First-principles data

According to r²SCAN, a Zn atom (bonded to 4 O; 3.15 Å from the defect) at an O vacancy holding one H (charge -1; as H on metal; the missing O was bonded to 2 In and 1 Zn; nearest metals In at 2.0 Å, In at 2.1 Å, Zn at 2.7 Å, Zn at 3.5 Å and In at 3.6 Å) in InGaZnO4 (amorphous, low density, 5.53 g/cm³) (remark: not checked against measurements; a learned potential made the glass; it may ionize in a larger cell; metals trap two of the electrons, and in HSE06 such forms are almost never as stable as charge +1; without the cell's charged background, about 0.2 eV higher per unit of positive charge; with the core hole its sign may differ) has an initial-state Zn 1s binding energy relative to the average for zinc in the defect-free film of -0.19 eV and a defect-induced initial-state shift in the Zn 1s binding energy of the same atom of 0.14 eV.